V5B6 in Cmmm, #65, compare: mixture by DFT-PBEsol → E_g (PBEsol) 0.00 eV
GaZr4N2 in Cmcm, #63, compare: mixture by DFT-PBEsol → E_g (PBEsol) 0.00 eV
BiAgTe in C2/m, #12, compare: mixture by DFT-PBEsol → E_g (PBEsol) 0.00 eV